First-principles data

## rhombohedral BiOsSr2O6 (R-3), in the Ba2OsBiO6 lattice
r2SCAN meta-GGA results
arithmetic mean of the Voigt and Reuss shear moduli: 40.21 GPa
modulus of elasticity (Hill average): 106.9 GPa
single-crystal elastic constant C11: 177.0 GPa
single-crystal elastic constant C12: 83.49 GPa
single-crystal elastic constant C13: 65.24 GPa
single-crystal elastic constant C33: 158.6 GPa